First-principles data

parallel-stacked HfSe2 (top)/ZrSe2 (bottom) bilayer in the AbC BcA configuration, sites lettered from the bottom, anions in capitals, strained to a common lattice / optB86b-vdW (remark: not checked against measurements; sensitive to the choice of valence shells) / total energy referenced to the AbC AbC stacking order: 34.88 meV per unit cell / spacing of the atomic planes bounding the van der Waals gap: 3.182 Å